Y$_{2}$MgPd$_{4}$Ga$_{3}$ (P-4m2)
functional: r2SCAN
average Bader volume of Y: 16.2 Å^3
average Bader volume of Mg: 6.0 Å^3
average Bader volume of Pd: 23.7 Å^3
average Bader volume of Ga: 17.5 Å^3

SrYCuSe$_{2}$S (Cmcm)
functional: r2SCAN
average Bader volume of Sr: 19.1 Å^3
average Bader volume of Y: 14.5 Å^3
average Bader volume of Cu: 14.1 Å^3
average Bader volume of Se: 32.7 Å^3
average Bader volume of S: 26.7 Å^3